* InAl3P3As (P3m1), on the lattice of GaAl3P3As: DD-RSH-CAM calculated band gap 2.16 eV
* ordered Sn₀.₁₂₅Si₀.₈₇₅ (Pmm2), 1.5 GPa: GFN1-xTB (tight binding) volume 22.6 Å³/atom
* SrPdAl3 (Fmm2): r2SCAN volume 20.9 Å³/atom
* TaNbPdNi intermetallic (P4mm): r2SCAN formation energy -0.26 eV/atom
* BeCd₂ZnTe₄ (beryllium cadmium zinc telluride) (R3m): HISS+SOC calculated smallest direct gap 1.926 eV
* ZrTa₂ intermetallic (Fd3̄m): r2SCAN formation energy 0.09 eV/atom
* Cu2NiPt (P4/mmm): LDA mean Fermi velocity 2.485 10⁵ m/s
* InLa₂Zn₃Al₄ intermetallic (P4̄m2): r2SCAN volume 20.8 Å³/atom
* InCdGaF₆ (indium cadmium gallium fluoride) (P312), (0001) plane strained biaxially by +1.2%: PET-MAD-S 1.6 (machine-learned potential) volume 17.2 Å³/atom
* wurtzite cadmium sulfide (P6₃mc), -1.5% [11̄00] uniaxial strain, lateral dimensions fixed: r2SCAN mean distance to the nearest neighbour 2.533 Å, shortest distance from S to its first shell of neighbours 2.533 Å, longest distance from S to its first shell of neighbours 2.540 Å
* C16 Zr2Ni (I4/mcm): PBEsol density of states within about 0.4 eV of the Fermi level 1.107 states/eV per atom, highest zone-centre vibration of the computed cell 225.0 cm⁻¹
* InAlPAs (Pmm2), +1% biaxial strain in the (001) plane: PBEsol energy relative to the unstrained cell 1.400 meV/atom, mean in-plane stress, positive in tension 0.940 GPa
* Pt₂Cu₃ intermetallic (R3̄m), (0001) plane strained biaxially by +2.4%, remaining dimensions unchanged: vdW-DF-C09 calculated band gap 0.00 eV
* NbIrPb (F-43m): LDA calculated smallest direct gap 1.094 eV
* Sr₂Hf₃S₈ (strontium hafnium sulfide) (C2/m): r2SCAN (remark: doubtful) hole mass (harmonic mean over directions) 1.754 m_e
* ordered Sn₀.₅Ge₀.₅ (C2/m), 8 GPa: PBEsol lowest optical phonon at the zone centre (negative if imaginary) 24.56 cm⁻¹
* Y₆N₃S₂O (C2/m): PBEsol bulk modulus 137 GPa
* La3EuPo4 (Pm-3m): r2SCAN (remark: doubtful) energy of mixing from EuPo and LaPo in the Fm-3m structure 13.73 meV/atom
* Ag₃Pd intermetallic (Pm3̄m): r2SCAN density 10.76 g/cm³, mean distance to the nearest neighbour 2.863 Å, lattice constant a 4.049 Å, mean distance from the Pd site to its 12 nearest neighbours 2.863 Å
* Sn3PtS4Se2Te2 (P1): PET-OMat-S+D3(BJ) (machine-learned potential) (remark: without LO-TO splitting) highest zone-center phonon 285 cm-1
* GaAgP₂Se₂S₄ (P1): r²SCAN+D3(BJ) (remark: doubtful) hole mass (harmonic mean over directions) 0.802 m_e
* CN (Pnnm): RS-DDH calculated smallest direct gap 6.397 eV
* Mo4Si2CN (P-3m1): PBEsol (remark: without LO-TO splitting) highest zone-center phonon 609 cm-1
* InTlH₂S₂ (P1̄): LDA (remark: doubtful: it includes the strain energy of another functional's geometry) energy of mixing from InHS and TlHS in the P-1 structure -15.80 meV/atom